[LAK on r2SCAN geometries] amorphous indium-zinc oxide (1:5 In:Zn), Zn atom (with a share of the trapped electrons; neighbours O at 1.91 and 1.99 Å; nearest metal Zn at 2.43 Å; 1.3 Å from the defect) at an O vacancy (charge 0; the missing O was bonded to 1 In and 3 Zn; nearest metals Zn at 1.3 Å, Zn at 1.5 Å, Zn at 2.1 Å, In at 2.6 Å and In at 3.4 Å) (remark: such values missed their lab check; a learned potential made the glass; includes a lasting rearrangement of the glass): ⁶⁷Zn NMR quadrupolar coupling parameter C_Q = 45.9 MHz, asymmetry parameter η of the electric field gradient tensor = 0.42
[r2SCAN+rVV10] layered hexagonal AlN alloyed with Mg and Hf (8.33% and 8.33% of the cation sublattice, respectively), flat layers imposed, film constrained in plane to the (0001) net of the wurtzite phase, equibiaxial strain +2%, alloy modeled by one Al40Mg4Hf4N48 SQS: average Bader charge of Al = 2.52 e, average Bader charge of Mg = 1.70 e, average Bader charge of Hf = 2.33 e, average Bader charge of N = -2.44 e
[B3LYP-D4/C-PCM] Si–O bond cleavage in the low-k organosilicate cluster model Si(CH3)2(OH)–OSi(OH)3 by two HF molecules in aqueous solution, explicit solvation by 3 extra waters, 1 molar etchant in preassociated form, associative channel (remark: this method missed its lab check): Gibbs free energy rise ΔG (25 °C, between the two barrier-defining points of ωB97M-V) = 55.4 kJ mol⁻¹
[ωB97X-D3(BJ)] intermediate of the reaction Si(OCH3)3(CH2CH2CH3) + Si(OH)(OSiH3)3 → Si(OH)(OCH3)2(CH2CH2CH3) + Si(OCH3)(OSiH3)3 in the gas phase, singlet, with both the old and the new bonds; second reactant: a molecular model of a lone silanol; surface modeled: silica: Si···O separation for the longer bond made in the reaction = 1.87 Å, Mayer bond order of the longer Si-O bond formed in the reaction = 0.72
[LAK on r2SCAN geometries] a-InGaZnO4 cooled at a rate of 270 × 10¹² K/s, O atom (bonded to 2 In and 1 Ga; 1.76 Å from the defect) at interstitial H (charge +1; as a hydroxyl; nearest metals Zn at 2.3 Å, Zn at 2.5 Å, Ga at 2.7 Å, Ga at 3.0 Å and In at 3.0 Å) (remark: such values missed their lab check; a learned potential made the glass): C_Q(¹⁷O) = 3.87 MHz
[PBEsol on HSE06 geometries] wurtzite aluminium nitride, defect pair of lithium incorporated on the aluminum sublattice and oxygen incorporated on the nitrogen sublattice (Li_Al–O_N), charge 0, spin 1/2, about Cs symmetry, nucleus: O with 3 Al at 1.86 to 1.88 Å and 1 Li at 2.03 Å, part of the defect, 3.42 Å from the atom with the most spin: ¹⁷O hyperfine coupling (A_xx + A_yy + A_zz)/3 = 0.20 MHz, electron–nuclear dipolar coupling constant T for ¹⁷O (A∥ = A_iso + 2T) = -0.48 MHz, nuclear quadrupole coupling constant of ¹⁷O = 2.41 MHz, Voronoi spin population of the atom = 0.002 electrons
[RPBE on r2SCAN geometries] VN in P-6m2, Mo migration by the vacancy mechanism, on V's site, paired with a vacancy of V, rich limits set by the pure elements or spontaneous vacancies, ignoring other compounds (remark: the same calculation in r2SCAN missed its lab check; diffusion in real samples may be far faster): activation energy of diffusion with equilibrium vacancies, V-rich = 6.42 eV, activation energy of diffusion with equilibrium vacancies, N-rich = 4.48 eV
[r2SCAN with HSE06 band edges] zinc-blende boron monophosphide in F-43m, bismuth incorporated on the phosphorus sublattice (Bi_P), μ_i = μ_i(pure element) for every species (remark: not converged with the cell's size; not checked against measurements): defect formation enthalpy with the Fermi energy at midgap = 4.18 eV, preferred defect charge q with the electron chemical potential at mid-gap = 0.00 e
[DD-PBE0 on HSE06 geometries] zinc-blende SiGe in F-43m, Sn on Ge's site next to interstitial H, an ordered alloy, charge 0, spin 1/2, about C3v symmetry, nucleus: Ge with 4 Si at 2.39 to 2.41 Å and 1 H at 2.74 Å, 3.88 Å from the atom with the most spin, mean of 3 alike (remark: this charge is never the stable one; sensitive to the k-mesh): Voronoi spin population of the atom = 0.026 electrons
[RPBE ΔSCF on r2SCAN+rVV10 geometries] bare (111)-oriented platinum surface, Si atom (in SiH3; bonded to 3 H, and to Pt of the surface) of the adsorbed product of the step SiH4 → SiH3* + H*, at a coverage of 0.94/nm² (remark: its lab check passed, but had no case like this; the program warned about the relaxation's electronic state; the product may have lower forms): Si 2p3/2 core-level binding energy (CLBE, Fermi-level reference, aligned to one measured peak) = 99.08 eV
[HSE06 ΔSCF on r2SCAN geometries] amorphous In-Zn oxide (In:Zn = 5:1), O atom (of a hydroxyl; neighbours Zn at 2.07 Å (which has 4 O), In at 2.14 Å (5 O); H at 0.994 Å; 0.99 Å from the defect) at interstitial H (charge -1; as a hydroxyl; nearest metals Zn at 2.5 Å, In at 2.6 Å, In at 2.9 Å, In at 2.9 Å and In at 3.0 Å) (remark: a learned potential made the glass; it may ionize in a larger cell; metals trap two of the electrons, and in HSE06 such forms are almost never as stable as charge +1; without the cell's charged background, about 0.2 eV higher per unit of positive charge): oxygen 1s core-level binding energy minus its mean value in the film without defects = 0.80 eV
[LAK on r2SCAN geometries] amorphous In-Ga oxide (In:Ga = 1:1), O atom (neighbours Ga at 1.89 Å (which has 4 O), In at 2.09 Å (5 O), In at 2.22 Å (5 O), In at 2.30 Å (5 O); 2.52 Å from the defect) at an O vacancy holding one H (charge -1; as H on metal; the missing O was bonded to 1 In and 2 Ga; nearest metals Ga at 1.6 Å, Ga at 1.6 Å, In at 2.3 Å, In at 3.4 Å and Ga at 3.6 Å) (remark: such values missed their lab check; a learned potential made the glass; metals trap two of the electrons, and in HSE06 such forms are almost never as stable as charge +1): C_Q(¹⁷O) = 3.28 MHz, asymmetry parameter η of the electric field gradient tensor = 0.57
[LDA on rescaled PBEsol geometries] Ir in Fm-3m, (7 5 -1) surface, unreconstructed, vicinal to (110) (remark: not checked against measurements): surface energy σ = 3.56 J/m2
[LAK on r2SCAN geometries] amorphous indium-gallium oxide (1:5 In:Ga), H atom (neighbours Ga at 1.61 Å (which has 4 O); nearest O at 2.71 and 2.81 Å) at an O vacancy holding one H (charge 0; as H on metal; the missing O was bonded to 1 In and 2 Ga; nearest metals Ga at 1.9 Å, In at 2.2 Å, Ga at 2.3 Å, Ga at 3.1 Å and Ga at 3.5 Å) (remark: not checked against measurements; a learned potential made the glass; this form is never the stable one in HSE06): ¹H isotropic hyperfine coupling constant = 2.7 MHz, smallest-magnitude eigenvalue of the ¹H hyperfine matrix = 1.8 MHz, principal ¹H hyperfine coupling constant of intermediate magnitude = 1.9 MHz, principal ¹H hyperfine coupling constant of greatest magnitude = 4.3 MHz
[collision-limit rate theory on PW6B95-D3(BJ)//ωB97X-D3(BJ)] oxidative addition reaction Pt(CH3)2(CO) + SiH2Cl2 → PtH(SiHCl2)(CH3)2(CO) in the gas phase (remark: the same calculation in ωB97M-V missed its lab check on rates; no saddle was found, and the real rate may be far lower; may be far slower at low pressure; the bond is only partly broken in the product): log10 rate constant (upper bound, cm3 molecule-1 s-1, 100 °C, high-P limit) = -9.6, log10 rate constant (upper bound, cm3 molecule-1 s-1, 200 °C, high-P limit) = -9.5, log10 rate constant (upper bound, cm3 molecule-1 s-1, 300 °C, high-P limit) = -9.5, log10 rate constant (upper bound, cm3 molecule-1 s-1, 400 °C, high-P limit) = -9.6
[r2SCAN with semicore states] amorphous In-Ga-Zn-O (In:Ga:Zn = 10:1:1), In atom (bonded to 5 O at 2.03 to 2.26 Å), defect-free quenched configuration #5 (remark: such values missed their lab check, which had only other elements; a learned potential made the glass): C_Q (e²qQ/h) of ¹¹⁵In = 270 MHz